Simulation summary

Experiment gives Bi2Te3 (R-3m) an electron affinity of 5.2 eV.
Task: estimate the HSEsol result for a 2D sheet of Bi2Te3 in R-3m, No. 166 (1-layer).
Answer: E_vac − E_CBM 4.40 eV